NbHfAs (Pnma, No. 62); DFT (r2SCAN); bulk modulus B0 172 GPa
SnPbKBr6 (P-31c, No. 163); r²SCAN+rVV10; mean Bader basin volume V_Bader of K 22.3 Å^3; mean Bader basin volume V_Bader of Pb 25.6 Å^3; mean Bader basin volume V_Bader of Sn 18.6 Å^3; mean Bader basin volume V_Bader of Br 42.2 Å^3
C16H13N3 (P-1, No. 2); r²SCAN+rVV10; mean Bader basin volume V_Bader of C 9.4 Å^3; mean Bader basin volume V_Bader of H 6.1 Å^3; mean Bader basin volume V_Bader of N 19.1 Å^3
RhCo2V (P4/mmm, No. 123); DFT (r2SCAN); average Bader charge of V 1.16 e; average Bader charge of Co -0.14 e; average Bader charge of Rh -0.88 e
InScPb2Br8 (P2/m, No. 10); r²SCAN+rVV10; EFG tensor eigenvalue Vzz for In 2.80 ×10²¹ V/m²; In quadrupolar asymmetry parameter ηQ 0.30; modulus of the indium nuclear quadrupole coupling e²Qq/h 52.3 MHz; highest-frequency In NQR line 8.65 MHz
InZr2Y (Cmcm, No. 63); DFT (r2SCAN); N(EF) 0.75 per eV per atom
UAcK2S4 (P2/m, No. 10); hybrid DFT (HSE06); computed VBM–CBM gap 1.0 eV
Tl2LiBr3 (Pnma, No. 62); r²SCAN+rVV10; mean Bader basin volume V_Bader of Li 3.8 Å^3; mean Bader basin volume V_Bader of Tl 31.7 Å^3; mean Bader basin volume V_Bader of Br 38.5 Å^3
TiYC2 (P6_3/mmc, No. 194); DFT (r2SCAN); CIE 1976 lightness 62; colour parameter a* 4; CIELAB b* (+ yellow, − blue) 5; CIELAB chroma C* 7
AuCu3Sr2 (Fmmm, No. 69); DFT (r2SCAN); Fermi-level density of states g(EF) in the presence of SOC 0.34 per eV per atom
Pt4Pd3Mo2 (C2/m, No. 12); DFT (r2SCAN); unscreened intraband plasma energy 3.52 eV; minimum unscreened ħω_p over polarizations 2.84 eV; fraction of incident sunlight absorbed by an opaque specimen 33 %; T_lum (film thickness 10 nm) 6 %; spectral width of the indefinite-permittivity range 0.00 eV; average interband contribution to Im(ε) in the 800–2500 nm range 60
osmium oxide pentafluoride (OsOF5) (Pna2_1, No. 33); r²SCAN+rVV10; average Bader charge of Os 3.12 e; average Bader charge of O -0.49 e; average Bader charge of F -0.53 e
Fe4MnBi5O15 (P1, No. 1); r²SCAN+U; Fe 3d orbital occupancy per atom 5.7; occupied Fe 3d band center relative to the valence band maximum -5.99 eV; O 2p orbital occupancy per atom 5.1; occupied O 2p band center relative to the valence band maximum -3.14 eV
ScRbCs2Cl6 (Fm-3m, No. 225); r²SCAN+rVV10; shortest Sc–Cl bond length 2.48 angstrom; shortest Rb–Cl bond length 3.04 angstrom; shortest Cs–Cl bond length 3.91 angstrom
Cs2HPO3 (Pnma, No. 62); DFT (r2SCAN); mean Bader basin volume V_Bader of Cs 36.4 Å^3; mean Bader basin volume V_Bader of H 13.2 Å^3; mean Bader basin volume V_Bader of P 3.8 Å^3; mean Bader basin volume V_Bader of O 18.8 Å^3
Ca2PdSn6 (Amm2); DFT (r2SCAN); spectral width of the indefinite-permittivity range 0.00 eV; average interband contribution to Im(ε) in the 800–2500 nm range 34